Calculated properties

hydroxyl-covered (0001) face of alpha-Al2O3 with 15.3 bridged OH groups/nm², band of the bend of OH bonded to two Al (the lower in wavenumber of 2 such; 5 modes per cell), A_cell = 1.4 nm² by PBEsol (remark: such values missed their lab check in r2SCAN+rVV10) => intensity-weighted average harmonic wavenumber 699 1/cm